We ran HSE06 hybrid DFT on Zr$_2$InC MAX phase (P6$_3$/mmc) and found that its volume is 18.2 Å³ per atom.
When orthorhombic K$_3$SbS$_4$ is calculated with HSE06 hybrid DFT (remark: the highest polar mode's), the TO phonon at Γ is 386 cm⁻¹.
We ran MS2 on C15 YAl$_2$ and found that its isotropic shear modulus is 65.4 GPa, its isotropic Young's modulus is 156 GPa, its isotropic Poisson's ratio is 0.194, its elastic constant C11 is 187 GPa, its elastic constant C12 is 34.2 GPa and its elastic constant C13 is 34.2 GPa. Experiment gives it a C11 of 171 GPa.
When double perovskite Ba$_2$MgWO$_6$ (Fm$\bar{3}$m) (structure from r2SCAN relaxation) is calculated with r2SCAN with independent particles and HSE06's gap, the electronic permittivity is 4.35.
We ran B3LYP on barium ruthenium oxide (Ba$_4$Ru$_3$O$_{10}$) (Cmce) and found that its isotropic shear modulus is 43.9 GPa, its isotropic Young's modulus is 115 GPa, its isotropic Poisson's ratio is 0.307, its elastic constant C11 is 173 GPa, its elastic constant C12 is 72.1 GPa and its elastic constant C13 is 60.0 GPa.
When alpha-Cd$_3$As$_2$ (I4$_1$/acd) is calculated with vdW-DF-cx, the lattice constant a is 12.628 Å and the lattice constant c is 25.486 Å. As measured, Cd3As2 (I41/acd) has a = 12.67, c = 25.48 Å (α, body-centered tetragonal, single crystal, X-ray Weissenberg photographs).
We ran optB88-vdW on cerium rhodium arsenide (CeRhAs) (Pnma) and found that its net magnetic moment is 0.00 μB per atom.
When CsCl-type CsAu is calculated with revTPSS, the formation energy is -0.07 eV per atom.